Calculated properties

- α-quartz SiO2(10-10) slab with vicinal silanols at 7.6 per nm², band of the bend of OH bonded to Si (6 modes per cell) at the reacting site before the step O-H* + HfCl4 → O-HfCl3* + HCl, cell covering 1.3 square nanometres: PBEsol (remark: not checked against measurements) infrared intensity (per cell, field normal to the surface) 150 km/mol